First-principles data

[MACE-MPA-0 (machine-learned potential)] TiNbN2 (P4/mmm), (100) in-plane biaxial strain of +2%, no out-of-plane cell relaxation: E_strain = 15.09 meV/atom, mean in-plane normal stress in the tension-positive convention = 11.11 GPa
[PBE+rVV10L] Be2HgCdS4 (P3m1), +1.5% [0001] uniaxial strain: E_strain = 1.738 meV/atom, tension-positive uniaxial stress = 1.960 GPa
[Stillinger-Weber (force field)] Zn3CdS2Se2 (P3m1), -3.6% isotropic strain within the (0001) plane: E_strain = 25.20 meV/atom, mean in-plane normal stress in the tension-positive convention = -5.321 GPa
[SevenNet-0 (machine-learned potential)] Sn6PrLu (P4/mmm), +1.6% isotropic strain within the (001) plane: E_strain = 1.546 meV/atom, mean in-plane normal stress in the tension-positive convention = 0.625 GPa